Computed values

[rev-vdW-DF2] alpha-cristobalite SiO₂ (101) surface carrying 4.9 × 10¹⁴ single silanols/cm², band of the C-O stretch of CO bonded to Mo (the higher in wavenumber of 2 such; one mode per cell) at the reacting site after the step Mo(CO)6 → Mo(CO)5* + CO, cell covering 1.6 square nanometres (remark: such values missed their lab check in r2SCAN+rVV10; the product may have lower forms): harmonic frequency = 2075 cm⁻¹
[PBEsol] bare Ru(0001), band of the antisymmetric deformation of CH3 bonded to three Ru (the lower in wavenumber of 2 such; one mode per cell) at the reacting site before the step Me* + H* → CH4 (earlier: CH4 dissociates at a bond to H), 1.0 nm² cell (remark: such values missed their lab check in r2SCAN+rVV10): harmonic frequency = 1192 cm⁻¹
[ωB97X-D3(BJ)] gaseous RuO3⁻, doublet, anion of: ruthenium trioxide: harm. freq. (mode 1/6, ascending) = 99 cm⁻¹, harm. freq. (mode 2/6, ascending) = 190 cm⁻¹, harm. freq. (mode 3/6, ascending) = 317 cm⁻¹, harm. freq. (mode 4/6, ascending) = 746 cm⁻¹, harm. freq. (mode 5/6, ascending) = 937 cm⁻¹, harm. freq. (mode 6/6, ascending) = 973 cm⁻¹
[PBEsol at r²SCAN's lattice] monoclinic hafnium dioxide, vacancy on the O sublattice next to Hf-site Si (VO–SiHf), charge +2, at a 3-fold site of O and a 4-fold site of O, C1 symmetry, local vibrational mode: the highest of 2 (remark: its lab check passed, but had no case like this; may lie within the host's longitudinal optical band): harmonic vibrational frequency = 821 cm⁻¹